[r2SCAN] BiGeLa(111) (Cmcm, No. 63): WF = 3.6 eV
[r2SCAN] Sc5SbTe4 (I4/m), (110) surface: WF = 3.2 eV